Relaxed structures from a DFT study of these cases:
- an S vacancy with added F near the interface of h-BN on monolayer MoS2
- an S vacancy near the interface of h-BN on monolayer MoS2

They can include metastable forms and reference structures, such as a clean host or a free molecule. Learned potentials proposed many of the starting structures, and made any amorphous part.

A periodic cell (B126Mo26N126S51, charge -4), relaxed in r2SCAN+rVV10:
329
Lattice="11.4384 0 0 0 19.8119 0 0 0 16.3476" pbc="T T T"
S 1.761 0.575 1.429
S 10.119 1.351 1.358
S 0.887 3.678 1.396
S 9.175 4.401 1.438
S 3.934 2.924 1.454
S 3.091 5.947 1.512
S 11.425 6.715 1.463
S 8.29 7.493 1.484
S 5.247 8.215 1.543
S 2.166 8.983 1.546
S 10.515 9.742 1.55
S 2.605 17.321 1.528
S 10.953 18.053 1.464
S 4.822 19.594 1.503
S 7.048 2.106 1.582
S 6.19 5.142 1.562
S 7.428 10.503 1.559
S 4.349 11.257 1.571
S 1.271 12.018 1.57
S 9.624 12.777 1.569
S 6.552 13.542 1.582
S 3.476 14.298 1.571
S 0.389 15.046 1.557
S 8.746 15.836 1.556
S 5.703 16.6 1.565
S 7.915 19.016 1.636
Mo 11.387 0.053 2.893
Mo 10.456 3.099 2.893
Mo 9.622 6.195 2.934
Mo 5.138 1.586 3.017
Mo 2.156 2.379 2.976
Mo 1.29 5.432 3.015
Mo 3.038 19.125 3.036
Mo 7.549 3.837 3.145
Mo 4.391 4.653 3.066
Mo 6.588 6.955 3.086
Mo 3.489 7.705 3.091
Mo 0.402 8.448 3.075
Mo 8.75 9.216 3.089
Mo 5.673 9.981 3.115
Mo 2.59 10.742 3.121
Mo 10.949 11.507 3.116
Mo 7.87 12.263 3.128
Mo 4.789 13.029 3.131
Mo 1.71 13.795 3.123
Mo 10.063 14.561 3.115
Mo 7 15.327 3.128
Mo 3.928 16.081 3.111
Mo 0.831 16.847 3.076
Mo 9.239 17.621 3.082
Mo 6.11 18.378 3.124
Mo 8.576 1.14 3.165
S 1.622 0.624 4.522
S 0.771 3.611 4.481
S 6.82 2.063 4.617
S 3.869 2.878 4.582
S 6.193 5.143 4.646
S 3.039 5.899 4.606
S 11.339 6.596 4.575
S 8.369 7.36 4.615
S 10.517 9.701 4.644
S 2.586 17.384 4.624
S 10.959 18.228 4.601
S 7.982 19.035 4.618
S 4.761 19.658 4.619
S 5.248 8.187 4.652
S 2.147 8.94 4.656
S 7.437 10.465 4.67
S 4.349 11.24 4.678
S 1.265 12.013 4.675
S 9.633 12.779 4.674
S 6.556 13.541 4.681
S 3.469 14.315 4.676
S 0.384 15.093 4.661
S 8.769 15.872 4.661
S 5.687 16.611 4.682
S 9.251 2.942 4.863
B 4.902 0.125 7.919
N 8.716 0.125 7.947
B 2.451 0.598 7.912
N 6.264 0.596 7.932
B 0 1.069 7.938
N 3.812 1.069 7.918
N 1.362 1.541 7.944
B 6.537 2.012 7.931
B 4.085 2.484 7.916
N 5.446 2.956 7.937
B 5.72 4.37 7.938
B 3.267 4.842 7.947
N 4.629 5.314 7.944
B 4.902 6.728 7.934
N 3.811 7.673 7.946
B 10.62 16.636 7.936
N 0.545 17.105 7.94
N 9.531 17.578 7.939
B 0.817 18.522 7.916
N 2.179 18.993 7.928
B 9.804 18.995 7.922
B 7.354 19.465 7.931
N 11.166 19.465 7.928
B 8.987 1.541 7.955
N 10.35 2.011 7.978
N 7.898 2.483 7.985
B 1.632 2.956 7.953
N 2.994 3.428 7.95
B 10.62 3.426 7.985
N 0.543 3.899 8
B 8.171 3.897 7.982
N 9.532 4.37 8.015
N 7.081 4.841 7.982
B 0.815 5.312 7.996
N 2.176 5.785 7.984
B 9.803 5.783 8.01
B 7.353 6.255 7.97
N 11.165 6.256 8.027
N 8.714 6.728 8.008
B 2.449 7.199 7.96
N 6.264 7.2 7.953
B 11.437 7.669 7.989
N 1.36 8.143 7.982
B 8.986 8.141 7.978
B 6.536 8.614 7.954
N 10.348 8.614 7.987
B 4.084 9.087 7.956
N 7.897 9.087 7.974
B 1.633 9.558 7.965
N 5.446 9.561 7.974
N 2.995 10.032 7.983
B 10.62 10.029 7.96
N 0.544 10.502 7.971
B 8.168 10.502 7.977
B 5.718 10.975 8.012
N 9.531 10.975 7.973
B 3.268 11.446 8.017
N 7.08 11.447 8.024
B 0.817 11.918 7.979
N 2.179 12.39 8.029
B 9.803 12.39 7.975
B 7.351 12.863 8.04
N 11.166 12.861 7.981
N 8.713 13.334 8.017
B 2.452 13.805 8.04
B 0 14.277 7.974
N 1.362 14.747 8.011
B 8.985 14.749 7.994
N 10.348 15.219 7.97
N 7.896 15.691 8.026
B 1.634 16.163 7.979
N 2.996 16.633 8.015
B 8.169 17.107 7.968
B 5.718 17.578 7.996
B 3.268 18.05 7.957
N 7.079 18.049 7.975
N 4.629 18.52 7.967
N 4.63 11.919 8.061
B 4.902 13.334 8.084
N 6.263 13.805 8.096
N 3.812 14.276 8.096
B 6.535 15.221 8.063
B 4.085 15.692 8.059
N 5.446 16.163 8.074
N 4.91 0.122 11.232
B 8.723 0.123 11.226
N 2.459 0.594 11.217
B 6.272 0.594 11.23
N 0.008 1.065 11.208
B 3.821 1.066 11.222
B 1.37 1.537 11.209
N 8.995 1.537 11.215
N 6.544 2.009 11.225
B 10.357 2.009 11.209
N 4.093 2.48 11.22
B 7.906 2.481 11.219
N 1.642 2.952 11.207
B 5.455 2.952 11.224
B 3.004 3.424 11.216
N 10.629 3.424 11.206
B 0.553 3.895 11.209
N 8.178 3.896 11.219
N 5.727 4.367 11.23
B 9.54 4.367 11.216
N 3.276 4.839 11.225
B 7.089 4.839 11.229
N 0.825 5.311 11.218
B 4.638 5.31 11.233
B 2.187 5.782 11.228
N 9.812 5.783 11.225
N 7.361 6.255 11.24
B 11.174 6.254 11.228
N 4.91 6.726 11.246
B 8.723 6.725 11.238
N 2.46 7.198 11.243
B 6.272 7.197 11.249
N 0.008 7.67 11.243
B 1.37 8.141 11.25
B 0.553 17.105 11.246
B 9.54 17.577 11.245
N 3.276 18.047 11.242
B 7.089 18.048 11.247
N 0.825 18.519 11.23
B 4.638 18.52 11.242
B 2.187 18.991 11.229
N 9.813 18.991 11.229
N 7.361 19.463 11.235
B 11.174 19.463 11.221
B 3.821 7.669 11.252
N 8.996 8.142 11.252
N 6.545 8.613 11.262
B 10.358 8.613 11.254
N 4.094 9.085 11.265
B 7.907 9.084 11.263
N 1.643 9.557 11.264
B 5.455 9.556 11.269
B 3.004 10.028 11.27
N 10.63 10.028 11.267
B 0.553 10.5 11.27
N 8.179 10.5 11.273
N 5.728 10.972 11.277
B 9.541 10.972 11.273
N 3.277 11.444 11.278
B 7.09 11.444 11.278
N 0.825 11.915 11.276
B 4.638 11.915 11.279
B 2.187 12.387 11.277
N 9.813 12.387 11.277
N 7.362 12.859 11.28
B 11.175 12.859 11.275
N 4.911 13.33 11.28
B 8.724 13.331 11.277
N 2.459 13.802 11.276
B 6.272 13.803 11.278
N 0.008 14.274 11.271
B 3.821 14.274 11.275
B 1.37 14.746 11.268
N 8.996 14.746 11.271
N 6.545 15.218 11.272
B 10.357 15.218 11.265
N 4.093 15.689 11.267
B 7.906 15.69 11.266
N 1.642 16.161 11.257
B 5.455 16.162 11.264
B 3.004 16.633 11.255
N 10.63 16.632 11.252
N 8.179 17.104 11.254
N 5.728 17.576 11.253
N 10.359 2.011 14.401
B 1.642 2.955 14.444
B 10.631 3.425 14.389
N 0.553 3.898 14.374
N 9.541 4.368 14.385
B 0.825 5.31 14.428
B 9.813 5.781 14.431
N 11.174 6.255 14.421
B 4.911 0.124 14.548
N 8.724 0.124 14.507
B 2.459 0.597 14.518
N 6.273 0.595 14.542
B 0.008 1.069 14.465
N 3.821 1.067 14.529
N 1.37 1.54 14.455
B 8.998 1.539 14.472
B 6.548 2.011 14.533
B 4.093 2.483 14.529
N 7.909 2.482 14.468
N 5.457 2.953 14.526
N 3.004 3.426 14.472
B 8.181 3.896 14.457
B 5.73 4.367 14.532
B 3.276 4.839 14.505
N 7.091 4.839 14.488
N 4.638 5.311 14.534
N 2.186 5.783 14.473
B 7.363 6.252 14.518
N 8.724 6.725 14.477
B 2.458 7.196 14.533
B 0.008 7.666 14.505
N 1.369 8.141 14.527
B 8.996 8.139 14.533
N 10.357 8.612 14.53
B 5.728 10.973 14.544
B 3.278 11.444 14.543
N 7.089 11.445 14.534
N 4.639 11.916 14.506
N 2.188 12.387 14.534
B 7.361 12.861 14.525
B 4.911 13.332 14.485
N 8.722 13.332 14.543
B 2.461 13.803 14.516
N 6.272 13.803 14.474
N 3.822 14.274 14.465
N 1.371 14.746 14.528
B 6.544 15.219 14.49
B 4.094 15.69 14.476
N 7.905 15.69 14.514
B 1.643 16.162 14.527
N 5.455 16.161 14.466
N 3.005 16.632 14.485
N 0.554 17.105 14.54
B 8.178 17.107 14.543
B 5.728 17.577 14.513
N 9.54 17.577 14.548
B 3.277 18.049 14.515
N 7.088 18.048 14.528
B 0.826 18.522 14.534
N 4.638 18.519 14.511
N 2.188 18.991 14.514
B 9.813 18.994 14.535
B 7.363 19.465 14.546
N 11.175 19.465 14.509
B 4.911 6.724 14.566
N 6.273 7.197 14.556
N 3.821 7.669 14.564
B 6.545 8.611 14.572
B 4.094 9.084 14.576
N 7.907 9.085 14.554
B 1.642 9.555 14.569
N 5.456 9.558 14.566
N 3.005 10.029 14.561
B 10.629 10.026 14.578
N 0.553 10.5 14.574
B 8.178 10.5 14.567
N 9.54 10.972 14.574
B 0.826 11.915 14.577
B 9.812 12.388 14.581
N 11.175 12.859 14.577
B 0.009 14.276 14.57
B 8.995 14.748 14.552
N 10.357 15.218 14.564
B 10.63 16.635 14.564

A periodic cell (B126Mo26N126S51, charge -4), relaxed in r2SCAN+rVV10:
329
Lattice="11.4384 0 0 0 19.8119 0 0 0 16.3476" pbc="T T T"
S 10.074 1.452 1.374
S 0.883 3.695 1.447
S 9.186 4.526 1.42
S 6.969 2.219 1.452
S 6.115 5.257 1.491
S 3.095 6.027 1.468
S 11.406 6.795 1.462
S 8.319 7.552 1.507
S 5.245 8.304 1.527
S 2.164 9.06 1.538
S 10.521 9.824 1.544
S 5.703 16.663 1.545
S 2.605 17.391 1.544
S 7.913 18.916 1.461
S 4.863 19.744 1.49
S 1.714 0.67 1.609
S 3.871 2.958 1.554
S 7.44 10.581 1.554
S 4.36 11.335 1.56
S 1.274 12.103 1.568
S 9.647 12.864 1.576
S 6.572 13.621 1.564
S 3.477 14.364 1.567
S 0.402 15.167 1.577
S 8.801 15.919 1.556
S 11.037 18.334 1.653
Mo 8.339 0.909 2.905
Mo 10.587 3.15 2.914
Mo 1.317 5.502 2.932
Mo 7.455 3.975 3.009
Mo 9.662 6.269 3.025
Mo 3.169 19.14 3.049
Mo 5.253 1.706 3.057
Mo 4.366 4.761 3.061
Mo 6.568 7.021 3.063
Mo 3.49 7.773 3.069
Mo 0.4 8.526 3.071
Mo 8.761 9.299 3.092
Mo 5.682 10.058 3.105
Mo 2.598 10.822 3.109
Mo 10.96 11.579 3.12
Mo 7.883 12.347 3.12
Mo 4.808 13.106 3.119
Mo 1.712 13.873 3.13
Mo 10.094 14.645 3.129
Mo 7.03 15.406 3.106
Mo 3.94 16.145 3.103
Mo 0.878 16.918 3.147
Mo 9.209 17.724 3.088
Mo 6.176 18.475 3.057
Mo 11.342 0.55 3.185
Mo 2.079 2.448 3.155
S 7.11 2.182 4.546
S 9.27 4.423 4.503
S 1.89 0.544 4.63
S 3.898 2.988 4.642
S 6.151 5.222 4.596
S 2.987 5.95 4.597
S 0 6.656 4.579
S 8.338 7.491 4.615
S 5.243 8.256 4.64
S 2.157 9.018 4.634
S 5.722 16.705 4.638
S 10.969 18.38 4.634
S 7.964 19.062 4.601
S 4.877 19.747 4.619
S 10.523 9.774 4.654
S 7.444 10.553 4.661
S 4.361 11.318 4.665
S 1.279 12.083 4.675
S 9.643 12.854 4.675
S 6.573 13.632 4.667
S 3.491 14.381 4.67
S 0.402 15.157 4.698
S 8.784 15.954 4.659
S 2.648 17.435 4.654
S 0.156 2.461 4.877
B 4.91 0.09 7.923
B 2.458 0.562 7.949
N 6.272 0.561 7.926
N 3.821 1.033 7.938
B 6.545 1.977 7.921
B 4.092 2.449 7.924
N 5.455 2.92 7.926
B 5.728 4.334 7.921
B 3.274 4.806 7.946
N 4.637 5.278 7.927
B 7.362 6.219 7.944
B 4.909 6.692 7.916
B 2.457 7.163 7.948
N 6.272 7.165 7.93
N 3.82 7.637 7.934
B 6.544 8.579 7.94
B 4.092 9.052 7.949
B 9.813 18.959 7.946
B 7.362 19.43 7.931
N 8.723 0.089 7.955
B 0.008 1.034 7.981
N 1.37 1.505 7.998
B 8.996 1.505 7.968
N 10.356 1.976 8.011
N 7.907 2.448 7.968
B 1.641 2.92 7.983
N 3.002 3.392 7.969
B 10.63 3.39 8.003
N 0.553 3.864 8.018
B 8.18 3.862 7.969
N 9.54 4.334 8.014
N 7.09 4.806 7.955
B 0.824 5.277 7.997
B 9.812 5.747 7.996
N 2.185 5.75 7.982
N 11.173 6.221 8.014
N 8.723 6.692 7.982
B 0.006 7.634 7.972
N 1.368 8.108 7.966
B 8.994 8.106 7.958
N 10.356 8.579 7.971
N 7.905 9.052 7.96
B 1.641 9.522 7.956
N 5.454 9.525 7.969
N 3.003 9.996 7.979
B 10.628 9.994 7.953
N 0.552 10.467 7.966
B 8.177 10.467 7.974
B 5.726 10.94 8.014
N 9.538 10.939 7.973
B 3.276 11.411 8.018
N 7.088 11.412 8.027
B 0.825 11.882 7.981
N 2.187 12.354 8.033
B 9.81 12.355 7.98
B 7.359 12.827 8.043
N 11.173 12.825 7.986
N 8.721 13.298 8.023
B 2.459 13.769 8.045
B 0.008 14.242 7.984
N 1.37 14.711 8.022
B 8.993 14.714 8
N 10.355 15.184 7.981
N 7.903 15.656 8.025
B 1.642 16.128 7.995
N 3.003 16.598 8.026
B 10.629 16.6 7.954
N 0.553 17.07 7.965
B 8.177 17.072 7.971
B 5.726 17.542 7.985
N 9.539 17.542 7.957
B 3.275 18.014 7.972
N 7.087 18.013 7.968
B 0.824 18.487 7.953
N 4.637 18.485 7.967
N 2.187 18.957 7.965
N 11.175 19.431 7.974
N 4.638 11.883 8.064
B 4.909 13.298 8.084
N 6.27 13.769 8.094
N 3.82 14.24 8.096
B 6.542 15.185 8.055
B 4.092 15.656 8.056
N 5.453 16.127 8.059
N 4.908 0.098 11.24
B 8.721 0.099 11.234
N 2.457 0.57 11.24
B 6.27 0.57 11.233
N 0.006 1.041 11.23
B 3.818 1.042 11.235
B 1.367 1.513 11.23
N 8.993 1.513 11.221
N 6.542 1.985 11.222
B 10.355 1.985 11.221
N 4.091 2.457 11.227
B 7.904 2.457 11.218
N 1.64 2.928 11.223
B 5.452 2.928 11.223
B 3.001 3.4 11.224
N 10.627 3.4 11.214
B 0.55 3.871 11.219
N 8.176 3.872 11.214
N 5.725 4.344 11.222
B 9.538 4.343 11.215
N 3.274 4.815 11.225
B 7.087 4.814 11.22
N 0.823 5.287 11.221
B 4.635 5.286 11.227
B 2.184 5.758 11.227
N 9.81 5.759 11.22
N 7.359 6.231 11.227
B 11.172 6.23 11.226
N 4.908 6.702 11.235
B 8.721 6.702 11.229
N 2.457 7.174 11.238
B 6.27 7.173 11.237
N 0.006 7.646 11.238
B 3.819 7.645 11.243
B 1.368 8.117 11.245
N 8.993 8.118 11.243
B 10.355 8.589 11.248
N 9.81 18.967 11.246
N 7.359 19.439 11.238
B 11.172 19.439 11.243
N 6.542 8.589 11.25
N 4.091 9.061 11.256
B 7.904 9.06 11.254
N 1.64 9.533 11.259
B 5.453 9.532 11.259
B 3.002 10.004 11.263
N 10.628 10.005 11.263
B 0.551 10.476 11.267
N 8.177 10.476 11.267
N 5.726 10.947 11.271
B 9.538 10.948 11.27
N 3.274 11.419 11.274
B 7.087 11.419 11.273
N 0.823 11.891 11.277
B 4.636 11.891 11.275
B 2.185 12.363 11.278
N 9.811 12.363 11.279
N 7.36 12.835 11.278
B 11.172 12.835 11.28
N 4.908 13.306 11.279
B 8.721 13.307 11.279
N 2.457 13.778 11.281
B 6.27 13.779 11.277
N 0.006 14.25 11.282
B 3.819 14.25 11.278
B 1.368 14.722 11.28
N 8.994 14.722 11.278
N 6.543 15.193 11.274
B 10.355 15.194 11.277
N 4.091 15.665 11.274
B 7.904 15.666 11.271
N 1.64 16.137 11.274
B 5.453 16.137 11.269
B 3.002 16.609 11.27
N 10.627 16.608 11.27
B 0.551 17.081 11.267
N 8.176 17.08 11.261
N 5.725 17.552 11.258
B 9.538 17.553 11.259
N 3.274 18.023 11.259
B 7.087 18.024 11.252
N 0.823 18.495 11.256
B 4.636 18.496 11.252
B 2.185 18.967 11.252
N 10.354 1.993 14.403
B 10.626 3.407 14.395
N 0.548 3.88 14.391
B 8.176 3.878 14.449
N 9.537 4.35 14.384
B 0.82 5.292 14.436
B 9.808 5.763 14.437
N 11.169 6.237 14.43
N 8.72 0.107 14.506
B 2.454 0.58 14.547
N 6.269 0.578 14.531
B 0.004 1.051 14.482
N 3.816 1.05 14.544
N 1.365 1.522 14.48
B 8.994 1.522 14.466
B 6.542 1.994 14.522
B 4.088 2.465 14.535
N 7.904 2.464 14.456
B 1.637 2.937 14.463
N 5.451 2.936 14.518
N 2.998 3.408 14.485
B 5.724 4.35 14.521
B 3.271 4.822 14.505
N 7.086 4.821 14.48
N 4.633 5.294 14.523
N 2.181 5.766 14.474
B 7.358 6.235 14.513
N 8.719 6.708 14.478
B 2.454 7.178 14.529
N 6.268 7.18 14.547
B 0.003 7.649 14.51
N 1.364 8.123 14.528
B 8.991 8.121 14.533
N 10.352 8.594 14.533
N 7.902 9.067 14.549
N 5.451 9.54 14.547
N 3 10.012 14.547
B 5.723 10.955 14.526
B 3.273 11.427 14.531
N 7.084 11.428 14.521
N 4.634 11.899 14.49
N 2.183 12.37 14.532
B 7.356 12.843 14.518
B 4.906 13.314 14.477
N 8.717 13.314 14.545
B 2.456 13.786 14.524
N 6.267 13.786 14.467
N 3.817 14.257 14.469
B 6.539 15.202 14.491
B 4.089 15.673 14.49
N 7.9 15.672 14.522
N 5.45 16.143 14.472
N 3 16.615 14.517
B 8.173 17.089 14.549
B 5.722 17.559 14.518
N 7.084 18.03 14.519
N 4.633 18.502 14.532
B 7.358 19.447 14.535
N 11.17 19.448 14.53
B 4.906 0.107 14.558
B 4.906 6.707 14.553
N 3.816 7.652 14.551
B 6.54 8.595 14.56
B 4.089 9.067 14.559
B 1.638 9.537 14.565
B 10.624 10.009 14.578
N 0.549 10.482 14.574
B 8.173 10.483 14.56
N 9.535 10.955 14.572
B 0.821 11.898 14.578
B 9.807 12.37 14.582
N 11.17 12.842 14.583
B 0.004 14.258 14.588
N 1.366 14.728 14.551
B 8.99 14.73 14.563
N 10.352 15.2 14.585
B 1.638 16.145 14.562
B 10.625 16.618 14.597
N 0.549 17.087 14.584
N 9.535 17.56 14.572
B 3.271 18.032 14.55
B 0.82 18.505 14.576
N 2.183 18.975 14.56
B 9.809 18.977 14.551

A periodic cell (B126Mo26N126S51, charge -3, net moment 1 μB), relaxed in r2SCAN+rVV10:
329
Lattice="11.4384 0 0 0 19.8119 0 0 0 16.3476" pbc="T T T"
S 1.821 0.737 1.447
S 10.14 1.511 1.434
S 0.985 3.829 1.413
S 9.272 4.551 1.437
S 7.09 2.272 1.531
S 4.015 3.068 1.474
S 3.182 6.096 1.515
S 0.077 6.865 1.465
S 8.385 7.647 1.478
S 5.337 8.371 1.537
S 2.258 9.135 1.543
S 10.609 9.895 1.546
S 2.686 17.491 1.53
S 11.035 18.215 1.476
S 4.895 19.759 1.5
S 6.279 5.294 1.555
S 7.523 10.658 1.554
S 4.442 11.414 1.566
S 1.365 12.175 1.566
S 9.718 12.931 1.564
S 6.643 13.698 1.573
S 3.567 14.462 1.567
S 0.479 15.206 1.553
S 8.839 15.98 1.552
S 5.788 16.763 1.564
S 7.994 19.093 1.575
Mo 0.019 0.214 2.924
Mo 10.569 3.28 2.918
Mo 9.709 6.344 2.932
Mo 5.263 1.75 3.02
Mo 2.24 2.528 3.003
Mo 1.381 5.583 3.024
Mo 3.114 19.294 3.045
Mo 8.453 1.144 3.121
Mo 7.637 3.962 3.114
Mo 4.486 4.805 3.07
Mo 6.682 7.112 3.076
Mo 3.583 7.858 3.089
Mo 0.493 8.602 3.074
Mo 8.846 9.371 3.085
Mo 5.766 10.137 3.109
Mo 2.683 10.898 3.116
Mo 11.043 11.662 3.113
Mo 7.963 12.421 3.122
Mo 4.881 13.19 3.125
Mo 1.801 13.956 3.119
Mo 10.158 14.713 3.112
Mo 7.091 15.481 3.12
Mo 4.012 16.25 3.106
Mo 0.915 17.003 3.078
Mo 9.317 17.765 3.083
Mo 6.219 18.558 3.104
S 1.703 0.779 4.549
S 0.872 3.778 4.513
S 4.853 0.001 4.62
S 6.924 2.233 4.635
S 3.971 3.032 4.588
S 6.312 5.292 4.628
S 3.136 6.056 4.61
S 11.426 6.755 4.574
S 8.46 7.515 4.611
S 5.343 8.341 4.647
S 10.61 9.856 4.642
S 2.672 17.543 4.627
S 11.041 18.37 4.609
S 8.044 19.124 4.638
S 2.239 9.095 4.652
S 7.531 10.621 4.665
S 4.443 11.399 4.672
S 1.36 12.17 4.671
S 9.725 12.931 4.671
S 6.647 13.699 4.677
S 3.562 14.479 4.671
S 0.475 15.246 4.662
S 8.855 16.01 4.66
S 5.779 16.783 4.66
S 9.344 2.932 4.843
B 4.876 0.077 7.927
B 2.424 0.55 7.931
N 6.238 0.548 7.946
N 3.786 1.021 7.929
B 4.058 2.436 7.927
N 5.421 2.907 7.943
B 5.694 4.322 7.939
B 3.241 4.794 7.936
N 4.603 5.266 7.929
B 4.876 6.68 7.924
B 2.424 7.152 7.941
N 6.238 7.152 7.944
N 3.786 7.625 7.935
B 10.595 16.587 7.941
N 0.519 17.057 7.946
N 9.505 17.53 7.946
B 0.79 18.474 7.936
N 2.152 18.945 7.94
B 9.778 18.947 7.949
B 7.328 19.417 7.949
N 8.69 0.077 7.973
B 11.412 1.021 7.969
N 1.335 1.493 7.969
B 8.962 1.493 7.983
B 6.511 1.964 7.951
N 10.324 1.963 8.003
N 7.872 2.435 7.999
B 1.606 2.908 7.966
N 2.968 3.38 7.95
B 10.595 3.379 7.999
B 8.145 3.85 7.989
N 0.517 3.851 8.004
N 9.506 4.323 8.013
N 7.055 4.793 7.978
B 0.789 5.265 7.982
N 2.151 5.737 7.961
B 9.778 5.736 7.994
B 7.327 6.207 7.959
N 11.139 6.209 8
N 8.688 6.68 7.986
B 11.411 7.622 7.962
N 1.335 8.096 7.958
B 8.96 8.094 7.958
B 6.51 8.567 7.955
N 10.322 8.567 7.961
B 4.059 9.04 7.963
N 7.871 9.04 7.966
B 1.608 9.51 7.963
N 5.42 9.513 7.986
N 2.97 9.984 7.995
B 10.594 9.982 7.952
N 0.519 10.455 7.97
B 8.142 10.455 7.979
B 5.692 10.927 8.029
N 9.505 10.927 7.97
B 3.242 11.398 8.036
N 7.054 11.399 8.033
B 0.791 11.869 7.99
N 2.153 12.341 8.044
B 9.777 12.341 7.978
B 7.325 12.814 8.041
N 11.14 12.813 7.986
N 8.687 13.285 8.012
B 2.425 13.756 8.046
B 11.412 14.228 7.978
N 1.336 14.698 8.011
B 8.959 14.7 7.987
B 6.508 15.171 8.044
N 10.322 15.171 7.964
B 4.058 15.643 8.043
N 7.87 15.643 8.006
B 1.608 16.114 7.979
N 5.419 16.114 8.043
N 2.969 16.585 8.002
B 8.143 17.059 7.964
B 5.692 17.529 7.979
B 3.241 18.001 7.954
N 7.054 18.001 7.967
N 4.603 18.472 7.955
N 11.14 19.417 7.959
N 4.604 11.87 8.079
B 4.875 13.285 8.088
N 6.236 13.757 8.087
N 3.786 14.228 8.09
N 4.881 0.078 11.235
B 8.694 0.078 11.232
N 2.431 0.549 11.224
B 6.243 0.55 11.233
B 3.792 1.021 11.226
N 11.418 1.021 11.217
B 1.341 1.493 11.217
N 8.966 1.493 11.221
N 6.515 1.964 11.226
B 10.328 1.965 11.216
N 4.064 2.436 11.222
B 7.877 2.436 11.222
N 1.613 2.908 11.212
B 5.426 2.908 11.225
B 2.975 3.379 11.219
N 10.601 3.38 11.211
B 0.524 3.851 11.213
N 8.149 3.851 11.22
N 5.698 4.323 11.228
B 9.511 4.323 11.218
N 3.247 4.795 11.224
B 7.06 4.794 11.227
N 0.796 5.267 11.219
B 4.609 5.266 11.231
B 2.158 5.738 11.227
N 9.784 5.739 11.224
N 7.332 6.21 11.236
B 11.145 6.21 11.227
N 4.881 6.682 11.241
B 8.694 6.681 11.235
N 2.431 7.154 11.24
B 6.243 7.153 11.245
B 3.792 7.625 11.247
N 11.418 7.626 11.24
B 1.341 8.097 11.247
N 8.967 8.097 11.248
N 3.248 18.003 11.246
N 0.796 18.474 11.238
B 4.609 18.475 11.245
B 2.158 18.947 11.235
N 9.784 18.946 11.237
N 7.332 19.418 11.239
B 11.146 19.418 11.23
N 6.516 8.568 11.256
B 10.329 8.568 11.25
N 4.065 9.04 11.26
B 7.878 9.04 11.258
N 1.613 9.512 11.26
B 5.426 9.512 11.263
B 2.975 9.983 11.265
N 10.601 9.984 11.263
B 0.524 10.455 11.266
N 8.15 10.455 11.268
N 5.699 10.927 11.272
B 9.512 10.927 11.269
N 3.248 11.399 11.274
B 7.061 11.399 11.273
N 0.796 11.871 11.273
B 4.609 11.87 11.275
B 2.158 12.342 11.274
N 9.784 12.342 11.274
N 7.333 12.814 11.276
B 11.146 12.814 11.274
N 4.882 13.286 11.277
B 8.694 13.286 11.274
N 2.43 13.758 11.274
B 6.244 13.758 11.275
B 3.792 14.229 11.273
N 11.418 14.229 11.272
B 1.341 14.701 11.269
N 8.967 14.701 11.271
N 6.516 15.173 11.271
B 10.329 15.173 11.267
N 4.065 15.645 11.267
B 7.877 15.645 11.267
N 1.613 16.116 11.26
B 5.426 16.117 11.264
B 2.975 16.588 11.258
N 10.601 16.588 11.257
B 0.524 17.06 11.252
N 8.15 17.06 11.257
N 5.699 17.532 11.254
B 9.511 17.532 11.251
B 7.06 18.004 11.25
N 10.334 1.965 14.4
B 1.617 2.91 14.446
B 10.606 3.38 14.393
N 0.528 3.852 14.391
B 8.156 3.851 14.448
N 9.516 4.323 14.389
B 0.8 5.265 14.449
B 9.788 5.736 14.446
N 11.149 6.209 14.449
B 4.887 0.079 14.545
N 8.7 0.079 14.501
B 2.434 0.552 14.515
N 6.249 0.55 14.531
N 3.797 1.022 14.524
B 11.422 1.024 14.458
N 1.346 1.494 14.451
B 8.973 1.494 14.458
B 6.523 1.966 14.513
B 4.069 2.438 14.52
N 7.884 2.436 14.452
N 5.432 2.908 14.515
N 2.979 3.38 14.479
B 5.705 4.323 14.525
B 3.251 4.794 14.514
N 7.066 4.794 14.486
N 4.614 5.266 14.54
N 2.162 5.738 14.494
B 7.338 6.208 14.519
N 8.7 6.68 14.489
B 2.434 7.151 14.541
B 11.422 7.622 14.523
N 1.345 8.096 14.537
B 8.971 8.094 14.539
N 10.333 8.567 14.544
N 7.882 9.04 14.545
N 5.431 9.513 14.54
N 2.981 9.984 14.537
B 5.703 10.927 14.515
B 3.253 11.398 14.514
N 7.065 11.4 14.514
N 4.614 11.871 14.479
N 2.164 12.342 14.513
B 7.336 12.815 14.516
B 4.886 13.286 14.473
N 8.698 13.286 14.544
B 2.436 13.757 14.506
N 6.247 13.758 14.474
N 3.797 14.228 14.465
N 1.347 14.7 14.531
B 6.519 15.173 14.504
B 4.069 15.644 14.491
N 7.88 15.644 14.534
B 1.619 16.116 14.537
N 5.43 16.115 14.492
N 2.98 16.587 14.507
B 5.703 17.531 14.531
B 3.252 18.003 14.532
N 7.064 18.003 14.541
B 0.801 18.476 14.538
N 4.614 18.474 14.531
N 2.163 18.947 14.525
B 9.789 18.949 14.532
B 7.339 19.42 14.539
N 11.151 19.42 14.506
B 4.887 6.68 14.564
N 6.249 7.152 14.553
N 3.797 7.625 14.561
B 6.521 8.567 14.556
B 4.07 9.04 14.555
B 1.619 9.51 14.559
B 10.605 9.982 14.575
N 0.529 10.455 14.565
B 8.154 10.455 14.553
N 9.516 10.927 14.568
B 0.802 11.87 14.56
B 9.788 12.342 14.573
N 11.151 12.814 14.569
B 11.423 14.229 14.568
B 8.97 14.702 14.56
N 10.333 15.173 14.575
B 10.605 16.589 14.574
N 0.529 17.059 14.553
B 8.154 17.061 14.556
N 9.516 17.532 14.56
